First-principles data

[GGA-PBEsol] La2Ga3Ge (Pmm2): electronic density of states near the Fermi level (within about 0.2 eV) = 0.360 states/eV per atom, direction-averaged Drude plasma frequency = 3.528 eV, ρ_0λ averaged over transport directions = 20.87 10⁻¹⁶ Ω m²
[GGA-PBEsol] Ba2CuN2 (I4/mmm): electronic density of states near the Fermi level (within about 0.2 eV) = 0.683 states/eV per atom, direction-averaged Drude plasma frequency = 2.917 eV, intraband plasma energy for polarisation parallel to the basal plane = 3.565 eV, ρ_0λ averaged over transport directions = 18.23 10⁻¹⁶ Ω m², in-plane ρλ product = 12.20 10⁻¹⁶ Ω m²
[HSE] BaPt3P (P4mm), lattice parameters set to SrPt3P values: electronic density of states near the Fermi level (within about 0.2 eV) = 0.465 states/eV per atom
[HSE] B1 InP, under biaxial strain of +1% in the (110) plane: electronic density of states near the Fermi level (within about 0.2 eV) = 0.445 states/eV per atom, average Fermi velocity = 7.642 10⁵ m/s, energy relative to the unstrained structure = 1.633 meV atom⁻¹, average in-plane stress (tensile positive) = 1.421 GPa
[LAK] NiAs-type TiAs: electronic density of states near the Fermi level (within about 0.2 eV) = 0.764 states/eV per atom, average Fermi velocity = 3.176 10⁵ m/s
[LDA] NiAs-type ScTe: electronic density of states near the Fermi level (within about 0.2 eV) = 0.783 states/eV per atom
[HSE] LaIr3Ge2 (P6/mmm): electronic density of states near the Fermi level (within about 0.2 eV) = 0.221 states/eV per atom
[LDA] Mo2BGa (P6_3/mmc): electronic density of states near the Fermi level (within about 0.2 eV) = 0.520 states/eV per atom
[r²SCAN+SOC] Hf2TiRuN4 (P2/m): electronic density of states near the Fermi level (within about 0.2 eV) = 0.659 states/eV per atom
[TPSS] ordered Ta0.5Nb1.5Se (P4mm), under biaxial strain of -3% in the (001) plane: electronic density of states near the Fermi level (within about 0.2 eV) = 0.756 states/eV per atom
[r²SCAN] Ag2Cu3Ge (R-3m): electronic density of states near the Fermi level (within about 0.2 eV) = 0.298 states/eV per atom, direction-averaged Drude plasma frequency = 6.426 eV, intraband plasma energy for polarisation parallel to the basal plane = 5.874 eV, c-axis Drude plasma frequency = 7.408 eV, ρ_0λ averaged over transport directions = 10.66 10⁻¹⁶ Ω m², in-plane ρλ product = 12.88 10⁻¹⁶ Ω m²
[HSE] Ni2C (Pnnm): electronic density of states near the Fermi level (within about 0.2 eV) = 0.165 states/eV per atom
[MS2] LaGa3Al2 (P-3m1): electronic density of states near the Fermi level (within about 0.2 eV) = 0.279 states/eV per atom
[BLYP] TaNbWRu3 (Pm): electronic density of states near the Fermi level (within about 0.2 eV) = 0.448 states/eV per atom
[BLYP] TaRhNi4 (F-43m): electronic density of states near the Fermi level (within about 0.2 eV) = 1.223 states/eV per atom
[HSEsol] ordered PbGe0.5Sn0.5 (Pmm2), 1.5 GPa: electronic density of states near the Fermi level (within about 0.2 eV) = 0.158 states/eV per atom
[GGA-PBEsol] YFe2P2 (I4/mmm): electronic density of states near the Fermi level (within about 0.2 eV) = 0.444 states/eV per atom, G_Hill = 125.1 GPa, Hill-averaged Young's modulus = 301.4 GPa, C11 = 366.9 GPa, C12 = 116.9 GPa, C13 = 95.23 GPa
[HSE] Mg2NbAg3 (P4/mmm): electronic density of states near the Fermi level (within about 0.2 eV) = 0.366 states/eV per atom
[r²SCAN-L] MoAuAl (I4mm): electronic density of states near the Fermi level (within about 0.2 eV) = 0.518 states/eV per atom, average Fermi velocity = 4.165 10⁵ m/s
[r²SCAN+rVV10] GeTe2 (P-3m1), lattice parameters set to SiTe2 values: electronic density of states near the Fermi level (within about 0.2 eV) = 0.595 states/eV per atom, average Fermi velocity = 6.086 10⁵ m/s
[LDA] Au2AgNiIn2 (C2), under biaxial strain of +2% in the (010) plane: electronic density of states near the Fermi level (within about 0.2 eV) = 0.440 states/eV per atom
[GGA-PBEsol] Heusler MgNi2In: electronic density of states near the Fermi level (within about 0.2 eV) = 0.589 states/eV per atom, average Fermi velocity = 5.774 10⁵ m/s, direction-averaged Drude plasma frequency = 6.633 eV, ρ_0λ averaged over transport directions = 7.469 10⁻¹⁶ Ω m²
[LDA] Hf2CdN (Cmcm): electronic density of states near the Fermi level (within about 0.2 eV) = 0.448 states/eV per atom
[optB86b-vdW] Na2HgBi (Cmcm) (remark: doubtful): electronic density of states near the Fermi level (within about 0.2 eV) = 0.309 states/eV per atom